According to r2SCAN, ZnInGaS4 in #82 (at 300 K) has a 50% quantile of the κL-weighted phonon frequency distribution for a 100 nm grain size of 53 cm⁻¹ and a 90% quantile of the κL-weighted phonon frequency distribution for a 100 nm grain size of 88 cm⁻¹.

According to r2SCAN, Mg2ZnSe2S in #36 has an average phonon frequency of the Mg atoms of 250 cm⁻¹, an average phonon frequency of the Zn atoms of 143 cm⁻¹, an average phonon frequency of the Se atoms of 141 cm⁻¹ and an average phonon frequency of the S atoms of 251 cm⁻¹.